- non-crystalline InGaZnO4 formed by cooling at 270 kelvin per picosecond, O atom (bonded to 1 In and 2 Ga; 2.70 Å from the defect) at an O vacancy holding one H (charge -1; as H on metal; the missing O was bonded to 2 In and 1 Ga; nearest metals In at 1.8 Å, Ga at 2.1 Å, In at 2.4 Å, In at 3.5 Å and Ga at 3.5 Å): r²SCAN (remark: such values missed their lab check; a learned potential made the glass; it may ionize in a larger cell; metals trap two of the electrons, and in HSE06 such forms are almost never as stable as charge +1) quadrupole coupling C_Q of ¹⁷O 6.24 MHz, field-gradient asymmetry η 0.38